Computed values

- bare RuAl(110), surface Ru atom (bonded to 6 Al and 4 Ru, and to 2 I and Ti of the adsorbate; 0.4 Å above the adsorbate-free surface's top heavy atom) beside intact adsorbed TiI4, coverage 1.00 per nm²: r2SCAN+rVV10 (remark: partly dissociated, with a bond stretched by over 18%; at best metastable, as a reacted form is lower) shortest bond length Ru-Al 2.58 Å, longest bond length Ru-Al 2.89 Å, shortest bond length Ru-Ru 2.94 Å, longest bond length Ru-Ru 3.32 Å, shortest bond length Ru-I (to the adsorbate) 2.76 Å, longest bond length Ru-I (to the adsorbate) 2.78 Å